Calculated properties

## L12 MgAg3 in Pm-3m
DFT (PBE) results
second-order elastic constant C44: 42.50 GPa
Poisson's ratio (Voigt–Reuss–Hill average): 0.343
polycrystalline longitudinal elastic wave velocity vl: 3.780 km/s
polycrystalline shear wave velocity: 1.849 km/s
Debye temperature (elastic): 235.8 K

## BiPTe2 in P3m1, on the lattice of BiAsTe2
MACE-MPA-0+D3(BJ) (machine-learned potential) results
second-order elastic constant C44: 18.14 GPa
Poisson's ratio (Voigt–Reuss–Hill average): 0.320

## beta′-CdAg
r2SCAN meta-GGA results
second-order elastic constant C44: 52.74 GPa
Poisson's ratio (Voigt–Reuss–Hill average): 0.392

## RuLaSr2O6 in No. 148
MACE-MPA-0 (machine-learned potential) results
second-order elastic constant C44: 30.24 GPa
Poisson's ratio (Voigt–Reuss–Hill average): 0.361
polycrystalline longitudinal elastic wave velocity vl: 5.373 km/s
polycrystalline shear wave velocity: 2.505 km/s
Debye temperature (elastic): 339.7 K

## Cd2HgSe3 in P3m1
PET-OMAD-S (machine-learned potential) results
second-order elastic constant C44: 12.21 GPa
Poisson's ratio (Voigt–Reuss–Hill average): 0.373
polycrystalline longitudinal elastic wave velocity vl: 3.284 km/s
polycrystalline shear wave velocity: 1.479 km/s
Debye temperature (elastic): 162.9 K

## GaInSeTe in No. 187
PBE+D3(BJ) results
second-order elastic constant C44: 9.04 GPa
Poisson's ratio (Voigt–Reuss–Hill average): 0.273

## Ni5PtCo2 in No. 123
EAM (force field) results
second-order elastic constant C44: 107.7 GPa

## TaScS2 in No. 164
SevenNet-l3i5 (machine-learned potential) results
second-order elastic constant C44: 91.04 GPa
Poisson's ratio (Voigt–Reuss–Hill average): 0.267
polycrystalline longitudinal elastic wave velocity vl: 5.479 km/s
polycrystalline shear wave velocity: 3.090 km/s
Debye temperature (elastic): 403.0 K